DFT results

1. Nb₆As₅P (C2), S at the As position (site 1 of 3), 1/15 substitution: PBE (remark: doubtful: it includes the strain energy of another functional's geometry) energy of substitution -0.7 eV
2. MnNiF4 (Cmmm), Bi substituting for Ni, 1 in 4: PBEsol energy of substitution 0.1 eV
3. NiCo₂SiGe (P-6m2), Cu at the Ni position, (0001) biaxial strain ε∥ = +1.5% (ordered-cell indexing), 1 of 6 sublattice sites: PBE energy of substitution 0.8 eV
4. AlB2-type HfB2 (P6/mmm), V substituting for Hf, 1 in 8: optB88-vdW (remark: doubtful: it includes the strain energy of another functional's geometry) energy of substitution 1.6 eV
5. AgAlSSe (R3m), Sb at the Se position, (0001) biaxial strain ε∥ = +3% (ordered-cell indexing), 1 of 7 sublattice sites: PBE energy of substitution 1.0 eV
6. B1 TiC, Hf at the Ti position, 1/16 substitution: AM05 (remark: doubtful: it includes the strain energy of another functional's geometry) energy of substitution 0.3 eV
7. NaCu₂ (Fd-3m), Zr at the Na position, 1/8 substitution: r²SCAN+SOC (remark: doubtful: it includes the strain energy of another functional's geometry) energy of substitution -0.3 eV
8. Na₄AgCl₅ (Immm), Se at the Cl position (site 2 of 3), 1/15 substitution: PBE energy of substitution 2.3 eV
9. GaAlSb2 (R3m), Zn substituting for Al, 1 in 7: PET-OMat-S (machine-learned potential) energy of substitution 0.3 eV
10. Ti₄Co₄SbAs₃ (P-43m), Ta at the Ti position (site 1 of 2), 1/8 substitution: r²SCAN+SOC (remark: doubtful: it includes the strain energy of another functional's geometry) energy of substitution 1.7 eV
11. Hf2SnSiO8 (I-4m2), B substituting for Si, 1 in 4: PBE (remark: doubtful) energy of substitution 3.7 eV
12. GaAlSbAs (R3m), Si at the Sb position, 1/7 substitution: PBEsol+D3(BJ) (remark: doubtful: it includes the strain energy of another functional's geometry) energy of substitution 0.6 eV
13. Sn₃SiGe₄ (P-43m), Al at the Sn position, 1/12 substitution: PBE energy of substitution 0.0 eV
14. CaZn₂Sb₂ (P-3m1), Te at the Sb position, 1/12 substitution: MACE-MPA-0 (machine-learned potential) energy of substitution -0.5 eV
15. K₅Te₃ (P-1), Bi at the Te position (10-fold site), 1/12 substitution: MACE-MPA-0 (machine-learned potential) energy of substitution 2.4 eV
16. SnGeO₄ (Pmn2₁), Sb at the Sn position, 1/4 substitution: TPSS (remark: doubtful: it includes the strain energy of another functional's geometry) energy of substitution 1.4 eV
17. Li₂CdZnP₂ (R3m), Al at the Zn position, in-plane biaxial strain of +2%, (0001) orientation (pseudocubic {111}), 1-in-4 substitution: LDA (remark: doubtful) energy of substitution 0.5 eV
18. TiSnS₄ (P2/m), Nb at the Ti position, 1/4 substitution: MACE-MPA-0 (machine-learned potential) (remark: doubtful: it includes the strain energy of another functional's geometry) energy of substitution 0.7 eV
19. alpha-Si₃N₄, O at the N position (site 3 of 4), 1/16 substitution: SevenNet-0 (machine-learned potential) energy of substitution -1.1 eV
20. Cs2RbTaO8 (I-42m), N substituting for O (7-fold site), 1 in 16: PBE (remark: doubtful: it includes the strain energy of another functional's geometry) energy of substitution 2.6 eV
21. Hf₅C₃N₂ (C2/m), S at the C position (site 1 of 2), 1/9 substitution: r2SCAN energy of substitution 0.1 eV
22. Cd₃Se₂Te (P2₁), S at the Se position (site 1 of 2), 1/8 substitution: LAK (remark: doubtful: it includes the strain energy of another functional's geometry) energy of substitution -0.1 eV
23. Ga₃PAs₂ (Cm), Ge at the P position, 1/6 substitution: r2SCAN (remark: doubtful: it includes the strain energy of another functional's geometry) energy of substitution 1.6 eV
24. Ni₃Pb₂S₂ (R-3m), In at the Pb position (8-fold site), 1/8 substitution: r²SCAN+rVV10 (remark: doubtful: it includes the strain energy of another functional's geometry) energy of substitution -0.3 eV